According to r²SCAN, Ca2PdRh (space group Fm-3m) (on the lattice of Ca2PdAu) has an e-ph coupling constant of 0.128 and a conduction-electron mean free path at 300 K of 23.86 nm. According to r²SCAN, Cs3RbTe2 (space group P-4m2) (+0.75% biaxial strain in the (001) plane) has a frequency of the lowest Γ-point optical mode (negative values denote imaginary frequencies) of 37.05 cm⁻¹, a mean clamped-ion dielectric constant of 3.265, a directionally averaged long-wavelength refractive index of 1.807 and an extraordinary minus ordinary refractive index of -0.003. At the PET-MAD-S 1.6 (machine-learned potential) level, GeSn6C (space group #156) (+2.4% (0001) biaxial strain) (remark: without LO-TO splitting) shows a top zone-centre optical mode of 541 cm⁻¹. At the PBEsol level, Ru2Ni3Ag (space group #123) shows a volume per atom of 12.4 Å3/atom. According to mBEEF, KRbI2O6 (space group Pm) has an electron band mass of 0.54 m_0. According to HSE06+D3(BJ), Al2Te5 (space group #36) has an E_form of -0.35 eV atom⁻¹. At the rev-vdW-DF2 level, Ti5Pt (space group Cmmm) (remark: doubtful: it includes the strain energy of another functional's geometry) shows an E_form of -0.36 eV atom⁻¹. At the HSE06 level, V2CPb (space group P63/mmc) (remark: without LO-TO splitting) shows a top zone-centre optical mode of 698 cm⁻¹. At the LDA level, AlB3As4 (space group #160) (P = 10 GPa) shows an electronic DOS in a window of about ±0.2 eV centered on the Fermi energy of 0.119 states/eV per atom. According to optB86b-vdW, MgThBr6 (space group #12) (remark: doubtful: it includes the strain energy of another functional's geometry) has an E_form of -1.91 eV atom⁻¹. At the optB88-vdW level, AuCu2Zn (space group #139) shows an electronic DOS in a window of about ±0.2 eV centered on the Fermi energy of 0.287 states/eV per atom and an average band velocity magnitude at E_F of 11.82 10⁵ m/s. At the LAK level, InSnSb2 (space group R-3m) shows a volume per atom of 30.8 Å3/atom. At the vdW-DF2 level, BaSbO3 (space group #2) shows an E_form of -2.29 eV atom⁻¹. At the PBEsol level, YHfRuAg (space group P4mm) shows a θ_D from elastic constants of 259.1 K. At the optB88-vdW level, PbSn3Te4 (space group #65) shows an E_form of -0.34 eV atom⁻¹. According to PBEsol, Ra2LaSbO6 (space group R-3) (+1.5% uniaxial strain along [11-20], other dimensions held) has a mean nearest-neighbour distance of 2.236 Å, a distance from radium to the closest atom in its first coordination shell of 2.954 Å and a first-shell Ra bond distance (max.) of 3.266 Å.